r2SCAN predicts that CaSrTi2O6 (Pmm2) has a CBM effective mass of 0.70 m_e. PBEsol predicts that HgZn3S4 (Cm) has a CBM effective mass of 0.13 m_e. r2SCAN predicts that diphosphorus pentaselenide (Fdd2) has a CBM effective mass of 0.54 m_e. PBE+D3(BJ) predicts that In4Te5S (Cm) has a CBM effective mass of 0.11 m_e. PBEsol gives GaAlP2 (Pmc21) (-1.2% uniaxial strain along [001]) a CBM effective mass of 0.31 m_e. PBE predicts that Tl2ClBr (P4mm) (on the lattice of Cs2ClBr) has a CBM effective mass of 0.71 m_e. revTPSS gives Pb3SnTi2O9 (Pmm2) a CBM effective mass of 0.72 m_e. PBEsol predicts that MgZnHf2O6 (R3) ((0001)-plane biaxial strain: -2.4%) has a CBM effective mass of 1.53 m_e.